Simulation summary

formula & space group & functional & result & experiment \\
\hline
MnTi$_{2}$S$_{6}$ & No. 164 & HSE06 & density 2.89 g/cm³; energy above competing phases 79 meV/atom & - \\
Y$_{4}$Sb$_{3}$ & No. 166 & LDA & density 6.02 g/cm³; energy above competing phases 166 meV/atom; states at Fermi level 0.54 per eV per atom & - \\
SrAg$_{2}$GeS$_{4}$ & No. 121 & r2SCAN & density 4.64 g/cm³; cohesive energy 3.78 eV/atom & density = 4.688 g/cm³ (tetragonal, calculated from X-ray cell) \\
Sc5N4 & R-3m & r2SCAN & density 4.01 g/cm³; energy above competing phases 16 meV/atom; cohesive energy 6.30 eV/atom; states at Fermi level 0.28 per eV per atom & - \\
V$_{3}$Zn & No. 223 & r2SCAN & density 6.57 g/cm³; energy above competing phases 27 meV/atom; cohesive energy 3.89 eV/atom; states at Fermi level 1.12 per eV per atom & - \\
K$_{2}$ThS$_{3}$ & No. 12 & r2SCAN & density 3.86 g/cm³; energy above competing phases -108 meV/atom; cohesive energy 4.73 eV/atom & - \\
YAuIn$_{2}$ & No. 139 & r2SCAN & density 9.30 g/cm³; energy above competing phases 33 meV/atom; states at Fermi level 0.33 per eV per atom & - \\
MgAl$_{5}$O$_{8}$ & No. 216 & r2SCAN & density 3.55 g/cm³; energy above competing phases 203 meV/atom; cohesive energy 6.03 eV/atom; states at Fermi level 0.10 per eV per atom & - \\
Gd3In5O12 & Ia-3d & r2SCAN & density 7.33 g/cm³; energy above competing phases 82 meV/atom; cohesive energy 5.38 eV/atom & - \\
Ba$_{3}$Ge$_{2}$Sb$_{4}$ & No. 14 & r2SCAN+rVV10 & density 5.29 g/cm³; energy above competing phases 60 meV/atom; cohesive energy 3.69 eV/atom & - \\
Au$_{2}$Cd$_{3}$ & No. 139 & r2SCAN & density 12.58 g/cm³; energy above competing phases 48 meV/atom; cohesive energy 2.17 eV/atom; states at Fermi level 0.27 per eV per atom & - \\
Y$_{2}$Co$_{2}$NiB$_{6}$ & No. 65 & r2SCAN & density 6.10 g/cm³; energy above competing phases 25 meV/atom; cohesive energy 5.95 eV/atom; states at Fermi level 0.33 per eV per atom & - \\
Cr$_{2}$WO$_{6}$ & No. 60 & r2SCAN+U+rVV10 & density 6.85 g/cm³; energy above competing phases 65 meV/atom & Cr2WO6 (P42/mnm): density = 6680 kg/m³ \\
B33 ZrNi & No. 63 & r2SCAN & density 7.53 g/cm³; energy above competing phases -69 meV/atom; cohesive energy 5.61 eV/atom; states at Fermi level 0.49 per eV per atom & cohesive energy = 5.88 eV per atom (B33 (CrB type)) \\
Cu$_{2}$CdSnTe$_{3}$S & No. 8 & r2SCAN & density 5.78 g/cm³; energy above competing phases 31 meV/atom; cohesive energy 3.05 eV/atom & - \\
YPt$_{3}$Ge & No. 99 & r2SCAN & density 13.30 g/cm³; energy above competing phases -1 meV/atom; cohesive energy 5.99 eV/atom; states at Fermi level 0.40 per eV per atom & - \\
MgCrO$_{4}$ & No. 63 & r2SCAN & density 3.22 g/cm³; energy above competing phases -82 meV/atom; cohesive energy 5.04 eV/atom & - \\
Y$_{4}$ThN$_{4}$ & No. 87 & r2SCAN & density 6.94 g/cm³; energy above competing phases 112 meV/atom; cohesive energy 6.25 eV/atom; states at Fermi level 0.39 per eV per atom & - \\
Th2IrAu & R-3m & r2SCAN & density 13.22 g/cm³; energy above competing phases 33 meV/atom; cohesive energy 6.51 eV/atom; states at Fermi level 0.69 per eV per atom & - \\
Mg$_{2}$NbN$_{3}$ & No. 14 & r2SCAN & density 4.83 g/cm³; cohesive energy 5.27 eV/atom & - \\
RhSbAs & P21/c & r2SCAN+rVV10 & density 8.50 g/cm³; energy above competing phases -25 meV/atom; cohesive energy 4.46 eV/atom & density = 8.55 g/cm³ (arsenopyrite, 298 K) \\
Cu2Ga2Te3Se & C2 & r2SCAN+rVV10 & density 5.92 g/cm³; energy above competing phases 12 meV/atom; cohesive energy 3.42 eV/atom & - \\
Li2ZnF4 & C2/m & r2SCAN & density 3.24 g/cm³; energy above competing phases 28 meV/atom; cohesive energy 4.04 eV/atom & - \\
BaCrF5 & P212121 & r2SCAN & density 4.84 g/cm³; energy above competing phases -78 meV/atom; cohesive energy 5.06 eV/atom & - \\